| Formula | Space group | System | Method | Result |
|---|---|---|---|---|
| Cr1 Mn3 Mo2 | R-3m | - | BLYP | E_f 0.00 eV atom⁻¹ |
| ordered Sr₂AsCl₀.₅Br₀.₅ | P2/m | ε_biax = -1% in the (100) plane | HISS | computed bandgap energy 2.22 eV |
| ordered Ge₀.₇₅Si₀.₂₅ | P3m1 | ε_biax = -1% in the (0001) plane | PET-OMat-S (machine-learned potential) | strain energy Es 2.408 meV/atom; average in-plane stress (tensile positive) -1.712 GPa |
| FrNa2AsSe4 | I-42m | on the lattice of FrNa2AsS4 | DFT (PBEsol) | computed bandgap energy 1.08 eV |
| In2SiS | R-3m | - | r2SCAN+SOC | E_f -0.10 eV atom⁻¹ |
| Cu1 Mn2 Mo1 O6 | R3 | - | DFT (PBEsol) | N(E) within ~0.2 eV of EF 0.425 states/eV per atom; spin polarization near the Fermi level -65.16 %; highest spin magnetic moment among all atomic sites 3.658 μ_B |
| C49 TiSi2 | Cmcm | +4.5% uniaxial strain along [001] | WC | N(E) within ~0.2 eV of EF 0.288 states/eV per atom |
| Ba2 Pb1 Se6 Si1 | C2 | - | r2SCAN meta-GGA | volume per atom 31.7 Å³ per atom |
| Br4 In1 K1 Rb2 | P2/m | +1% [001] uniaxial strain | PET-OMAD-S (machine-learned potential) | volume per atom 37.4 Å³ per atom |
| Sc5Ga3N8 | R-3m | - | BEEF-vdW | computed direct band gap 1.674 eV |
| Al1 In1 Se3 Sr1 Te1 | Aem2 | - | HISS | computed direct band gap 2.722 eV |
| Ca3 S2 Te1 | P-3m1 | ε_biax = -2.25% in the (0001) plane | HSE06 hybrid DFT | computed direct band gap 2.768 eV |